First-principles data

With PBEsol, we obtain for Ta5WMo6 (Immm, no. 71) a density of states within about 0.4 eV of the Fermi level of 0.598 states/eV per atom.

Calculations on the Zr2Ta3Ge4 (1 0 0) surface (P2_1/c, no. 14) (slab thickness = 13.0 Å) with PBEsol yield a density of states within about 0.2 eV of the Fermi level of 0.443 states/eV per atom.

Calculations on Ta5Nb (R-3m, no. 166) with PBEsol yield a density of states within about 0.4 eV of the Fermi level of 0.971 states/eV per atom and an energy of mixing from Nb and Ta in the Fd-3m structure of -10.91 meV/atom.

Calculations on Mg4YCu2 (R-3m) with OFR2 yield a density of states within about 0.2 eV of the Fermi level of 0.340 states/eV per atom.

With HSE06, we obtain for Ca substituting for La in La2Sn2O7 (Fd-3m) (1 in 8) (remark: doubtful) a net spin moment of the cell of 1 μB.

With HSE06, we obtain for Ga2AlBAs4 (Cm, no. 8) a calculated band gap of 1.2 eV.

With PET-MAD-S 1.6 (machine-learned potential), we obtain for the RuIr (1 1 0) surface (I4_1/amd, no. 141) (slab thickness = 9.4 Å) a surface energy of 3.1 J/m².

Calculations on Cd3SSe2 (Cc) with r²SCAN yield a volume of 28 Å³ per atom.

Calculations on Te substituting for As (next to 3 Ga and 1 In) in In3GaPAs3 (P3m1) (1 in 12) with r²SCAN+D3(BJ)+SOC (remark: doubtful: it includes the strain energy of another functional's geometry) yield a substitution energy of 0.6 eV.

Calculations on the (10-10) surface of ScPd2Ga (P63/mmc) (7.4 Å film) with r²SCAN yield a mean distance to the nearest neighbour of 2.570 Å, a distance between the film's outermost nuclei of 6.005 Å and a shortest distance between two atoms of 2.501 Å.

With r²SCAN, we obtain for a Cd atom occupying a B lattice site in NaBTiO4 (I-4, no. 82) (sublattice concentration 1/5) a lattice constant a of 4.917 Å, a lattice constant c of 7.814 Å, a mean distance from the doped site to its 4 nearest neighbours of 2.129 Å and a change in volume per atom of 7.132 %.

Calculations on the RhCu4Zn5 (1 0 1) surface (P4/mmm, no. 123) (slab thickness = 8.7 Å) with r²SCAN+SOC yield a density of states within about 0.2 eV of the Fermi level of 0.352 states/eV per atom.

With LDA, we obtain for NbTiS2Se2 (C2/m, no. 12) a volume of 19 Å³ per atom.

Calculations on ordered Zr0.5Ti0.5GeO4 (Cmm2, no. 35) with RS-DDH yield a calculated widest gap near the Fermi level of 3.898 eV and a calculated gap between filled and empty levels of 3.898 eV.

Calculations on the ordered ZrIn0.5Al0.5 (1 1 0) surface (P4/mmm, no. 123) (slab thickness = 4.3 Å) with PBEsol yield a calculated band gap of 0.0 eV.

With r²SCAN+D3(BJ), we obtain for a sheet of Nb3Se2 (I4/mmm) (1 layer) a density of states within about 0.2 eV of the Fermi level of 0.342 states/eV per atom.

With LDA, we obtain for Ti substituting for V in VRh3 (Pm-3m) (25% Ti) a density of states within about 0.4 eV of the Fermi level of 0.737 states/eV per atom.

With HSE06, we obtain for a Sc atom occupying a Ti lattice site in tetragonal perovskite BaTiO3 (sublattice concentration 1/8) (remark: doubtful) a net spin moment of the cell of 0.500 μB and a largest spin moment on one atom of 0.082 μB.

With LDA, we obtain for Mn substituting for Pt in PtIn2 (Fm-3m) (1 in 8) a density of states within about 0.4 eV of the Fermi level of 0.452 states/eV per atom, a spin polarisation near the Fermi level of -9.66 %, a net spin moment of the cell of 3.122 μB and a largest spin moment on one atom of 3.054 μB.

Calculations on the (110) surface of AgCu2Al (P4mm) (6.5 Å film) with PBEsol (remark: doubtful: the k-mesh, or the interpolation on it, may be too coarse) yield a work function of 4.7 eV.

With SG4, we obtain for Y8FeSb3Te4 (R-3m) a density of states within about 0.4 eV of the Fermi level of 0.567 states/eV per atom.

With PBEsol, we obtain for the LaGaAl3 (1 0 0) surface (I4mm, no. 107) (slab thickness = 8.5 Å) a work function of 3.9 eV.

Calculations on ordered Zr0.5Ti0.5Pd3 (P6_3/mmc, no. 194) with SevenNet-l3i5 (machine-learned potential) yield an elastic constant C44 of 36.28 GPa, a highest zone-centre vibration of the computed cell of 225.1 cm⁻¹, an energy of mixing from TiPd3 and ZrPd3 in the P63/mmc structure of 11.45 meV/atom, a Poisson's ratio (Hill average) of 0.367, a longitudinal speed of sound in a polycrystal of 4.807 km/s and a transverse speed of sound in a polycrystal of 2.203 km/s.

Calculations on FeNiGa2 (P4/mmm, no. 123) with vdW-DF2 yield a density of states within about 0.4 eV of the Fermi level of 0.548 states/eV per atom.

Calculations on the Zr4NbGa3 (1 0 1) surface (I4/mcm, no. 140) (slab thickness = 7.0 Å) with r²SCAN yield a surface energy of 1.9 J/m².

With TM, we obtain for a sheet of RuI3 (R-3) (3 layers) a density of states within about 0.2 eV of the Fermi level of 1.127 states/eV per atom.

With EV93, we obtain for the ScRhGe (0 1 0) surface (Pnma, no. 62) (slab thickness = 4.1 Å) a work function of 3.6 eV.

Calculations on the ordered AlP0.5As0.5 (1 0 0) surface (Pmn2_1, no. 31) (slab thickness = 5.9 Å) with LDA yield a calculated band gap of 1.1 eV.

Calculations on a Cd atom occupying a Pd lattice site (site 2 of 4) in Pd9NiSn2 (P4/mmm, no. 123) (doped with 11.1% cadmium) with AM05 yield a density of states within about 0.4 eV of the Fermi level of 0.898 states/eV per atom, a spin polarisation near the Fermi level of -23.64 %, a net spin moment of the cell of 0.797 μB and a largest spin moment on one atom of 0.537 μB.

Calculations on TiNb6Ga (Amm2, no. 38) with LDA yield a density of states within about 0.4 eV of the Fermi level of 1.042 states/eV per atom.

Calculations on the (110) surface of Zr3TaSi2 (Fmm2) (6.8 Å film) with HSE06 yield a density of states within about 0.2 eV of the Fermi level of 0.535 states/eV per atom.

With PBEsol, we obtain for a Hf atom occupying a Nb lattice site in NbS (P3m1, no. 156) (sublattice concentration 1/18) a substitution energy of -1.0 eV.